Cl_C-Ti_Si in 4H-SiC (P6₃mc, no. 186) (4H polytype, charge 0, spin 1/2, on the quasi-cubic site of C and the quasi-cubic site of Si, about Cs symmetry, nucleus: Ti with 4 C at 1.96 to 2.39 Å, 1 Cl at 2.41 Å and 1 Si at 2.64 Å, part of the defect and with the most spin) was studied in HSE06 (remark: the ground state is unsure), where its integrated spin magnetization in the atom's Voronoi volume equals 0.767 electrons, its net s-electron spin within the atom's projector augmented-wave sphere equals 0.006 electrons, its p contribution to the site's PAW-sphere spin magnetisation equals 0.004 electrons and its d-projected spin magnetization within the atom's PAW sphere equals 0.707 electrons.

Mg_Hf-Si_Hf in HfO₂ (Pca2₁, no. 29) (charge -3, spin 1/2, about C1 symmetry, nucleus: O with 1 Si at 1.67 Å, 1 Mg at 2.11 Å and 1 Hf at 2.14 Å, 1.67 Å from the atom with the most spin) was studied in r2SCAN on HSE06 geometries (remark: the electron may be partly the host's own), where its integrated spin magnetization in the atom's Voronoi volume equals 0.055 electrons.

C_Al-Y_Al in α-Al₂O₃ (charge 0, spin 1/2, about C1 symmetry, nucleus: Y with 7 O at 1.98 to 2.98 Å, part of the defect, 3.19 Å from the atom with the most spin) was studied in PBEsol on HSE06 geometries, where its integrated spin magnetization in the atom's Voronoi volume equals 0.009 electrons.

Within HSE06, Au on Hf's site in HfZrO4 (Pc) (polar orthorhombic phase, Hf and Zr in alternate (001) planes, charge -2, spin 1/2, about C1 symmetry, nucleus: Au with 4 O at 2.09 to 2.24 Å, part of the defect and with the most spin) is found to have an integrated spin magnetization in the atom's Voronoi volume of 0.563 electrons, a net s-electron spin within the atom's projector augmented-wave sphere of -0.015 electrons, a p contribution to the site's PAW-sphere spin magnetisation of -0.005 electrons and a d-projected spin magnetization within the atom's PAW sphere of 0.583 electrons.

Within HSE06, the point defect Cd_Sn in rutile SnO₂ (P4₂/mnm, no. 136) (charge 0, spin 1, about D2h symmetry, nucleus: Cd with 6 O at 2.12 to 2.15 Å, part of the defect, 2.15 Å from the atom with the most spin) is found to have an integrated spin magnetization in the atom's Voronoi volume of 0.236 electrons, a net s-electron spin within the atom's projector augmented-wave sphere of -0.038 electrons, a p contribution to the site's PAW-sphere spin magnetisation of -0.040 electrons, a d-projected spin magnetization within the atom's PAW sphere of 0.300 electrons and a f-orbital spin population in the atom's PAW sphere of -0.001 electrons.

Within r2SCAN on HSE06 geometries, Hf_Y-Zr_Y in cubic Y₂O₃ (charge +1, spin 1/2, on the Y site with 6 O at a mean 2.28 Å and the Y site with 6 O at a mean 2.28 Å, about C1 symmetry, nucleus: Y with 6 O at 2.23 to 2.44 Å, 3.82 Å from the atom with the most spin) is found to have an integrated spin magnetization in the atom's Voronoi volume of 0.128 electrons.

The point defect Mo_Ti in antiferrodistortive SrTiO₃ (charge 0, spin 1, about C4h symmetry, nucleus: Ti with 6 O at 1.93 to 2.00 Å, 3.93 Å from the atom with the most spin, mean of 4 alike) was studied in DD-PBE0 on HSE06 geometries (remark: some of the distortion may be the host's own), where its integrated spin magnetization in the atom's Voronoi volume equals 0.038 electrons.

Within DD-PBE0 on HSE06 geometries, Ga on Si's site next to Se on Si's site in diamond cubic Si (Fd-3m) (charge 0, spin 1/2, about C3v symmetry, nucleus: Si with 4 Si at 2.36 Å, 5.83 Å from the atom with the most spin, mean of 6 alike) (remark: probably depends on the cell's size) is found to have an integrated spin magnetization in the atom's Voronoi volume of 0.008 electrons.

The point defect Ga_P in 3C-GaP (charge 0, spin 1, about C3v symmetry, nucleus: P with 4 Ga at 2.36 Å, 7.72 Å from the atom with the most spin, mean of 6 alike) was studied in PBEsol on HSE06 geometries (remark: the ground state is unsure), where its integrated spin magnetization in the atom's Voronoi volume equals 0.021 electrons.

The point defect Ru_Zn in wurtzite ZnO (P6₃mc, no. 186) (charge 0, spin 2, about Cs symmetry, nucleus: Ru with 4 O at 2.08 to 2.21 Å, part of the defect and with the most spin) was studied in DD-PBE0 on HSE06 geometries, where its integrated spin magnetization in the atom's Voronoi volume equals 3.256 electrons.

Within r2SCAN on HSE06 geometries, Ta on Ga's site in zinc-blende GaAs (F-43m) (charge +1, spin 1/2, about D2d symmetry, nucleus: Ga with 4 As at 2.44 to 2.48 Å, 4.05 Å from the atom with the most spin, mean of 8 alike) is found to have an integrated spin magnetization in the atom's Voronoi volume of 0.017 electrons.

Within r2SCAN on HSE06 geometries, the point defect Re_Si in β-Si₃N₄ (charge +1, spin 1, about Cs symmetry, nucleus: Re with 4 N at 1.85 to 1.94 Å, part of the defect and with the most spin) is found to have an integrated spin magnetization in the atom's Voronoi volume of 1.299 electrons.

Si_Zr-Si_Zr in monoclinic ZrO₂ (P2₁/c, no. 14) (charge -1, spin 1/2, about C1 symmetry, nucleus: Zr with 7 O at 2.07 to 2.26 Å, 3.37 Å from the atom with the most spin) was studied in DD-PBE0 on HSE06 geometries (remark: this charge is never the stable one), where its integrated spin magnetization in the atom's Voronoi volume equals 0.121 electrons.

Within r2SCAN on HSE06 geometries, B_C-O_C in diamond (C) (charge -2, spin 1/2, about C1 symmetry, nucleus: C with 4 C at 1.47 to 1.55 Å, 1.47 Å from the atom with the most spin, the lower in isotropic coupling's size of 2 such) is found to have an integrated spin magnetization in the atom's Voronoi volume of -0.008 electrons.

The point defect Ag_Si in zinc-blende SiGe (an ordered alloy, charge 0, spin 1/2, about Cs symmetry, nucleus: Ge with 3 Si at 2.35 to 2.40 Å and 1 Ag at 2.51 Å, 4.02 Å from the atom with the most spin) was studied in DD-PBE0 on HSE06 geometries (remark: not the lowest state that a search found; not HSE06's ground state; may be spin-contaminated; sensitive to the k-mesh), where its integrated spin magnetization in the atom's Voronoi volume equals -0.151 electrons.

Within PBEsol on HSE06 geometries, the point defect Mn_La in hexagonal La₂O₃ (charge 0, spin 2, about C1 symmetry, nucleus: La with 7 O at 2.34 to 2.98 Å, 3.91 Å from the atom with the most spin) is found to have an integrated spin magnetization in the atom's Voronoi volume of 0.005 electrons.